{"formula": "substitutional N on an O site near the amorphous SiO2/amorphous InGaZnO4 interface", "case": "2.5 Å into the amorphous InGaZnO4 from interface 1, at a site bonded to 1 Ga + 1 In + 1 Zn, Fermi level at the VBM of amorphous InGaZnO4, against N2 molecules and O2 molecules", "xc": "HISS", "remark": "one site in one model; not checked against measurements", "formation energy for a defect charge of 0 [eV]": 4.91, "formation energy for a defect charge of -1 [eV]": 7.24}
{"formula": "SiCl2N(C(CH3)(NCH3))(CH3) on the CoSi2(110) surface terminated by both Co and Si", "xc": "optB88-vdW//rev-vdW-DF2", "remark": "the same calculation in rev-vdW-DF2 missed its lab check", "formation energy against CH4(g), NH3(g), SiH4(g), HCl(g) and H2(g) [eV]": 0.22}
{"formula": "SiIN(CH3)2(ads) on the mixed Mo–Si termination of tetragonal MoSi2(110)", "xc": "rev-vdW-DF2", "remark": "this method missed its lab check; an adsorbate has partly split; some starts fell apart, so it may be short-lived", "formation energy against CH4(g), NH3(g), SiH4(g), HI(g) and H2(g) [eV]": -1.19}
{"formula": "atomic H adsorbed on Al/Ir-terminated IrAl(110) precovered with 5.9 Al(CH3) per nm²", "case": "supercell area of 1.02 nm²", "xc": "RPBE//rev-vdW-DF2", "remark": "the same calculation in rev-vdW-DF2 missed its lab check on clean surfaces", "energy of formation from H2(g) [eV]": -0.08, "change in adsorbate binding energy from the clean surface (positive = weakened, negative = strengthened) [eV]": 0.44}
{"formula": "interstitial O near the interface of SiO2 on the polar faces of GaN", "case": "5.1 Å into the GaN from interface 2, the N face, (000-1), of GaN against SiO2, bonded to 4 Ga at charge +2, bonded to 3 Ga at charge -2, Fermi level at the VBM of GaN, against O2 molecules", "xc": "DFT-HSE06", "remark": "one site in one model; includes a wider rearrangement of the stack; the defect moves or rebonds away from this site; not checked against measurements", "formation energy for a defect charge of +2 [eV]": -1.43, "formation energy for a defect charge of +1 [eV]": 0.14}
{"formula": "Cl_O in amorphous In-Zn oxide (In:Zn = 5:1)", "case": "for E_F at the conduction band minimum and ½Cl2 and ½O2 reservoirs, at the oxygen site formerly bound to indium at 2.04, 2.07 and 2.11 Å", "xc": "HISS", "remark": "a learned potential made the glass; not checked against measurements; one site in one model; it settled at another place or with other bonds", "energy of formation for charge state +1 [eV]": 0.74}
{"formula": "CH3N(CH2)CH2 adsorbed on Al-terminated NiAl(100)", "xc": "optB88-vdW//rev-vdW-DF2", "remark": "the same calculation in rev-vdW-DF2 missed its lab check", "ΔE_f (vs. CH4(g), NH3(g), H2(g)) [eV]": 0.99}
{"formula": "H-occupied O vacancy in amorphous In-W oxide with In:W = 5:1", "case": "mean over 4 sites with 4 In around the site, Fermi level at the conduction band minimum, against ½O2 and ½H2", "xc": "DFT-HSE06", "remark": "a learned potential made the glass; not checked against measurements; single trapped electrons weren't searched, and may be lower in hybrids; some of its traps are shallow in r2SCAN, and may ionise in a larger cell", "energy of formation for charge state -1 [eV]": 3.73}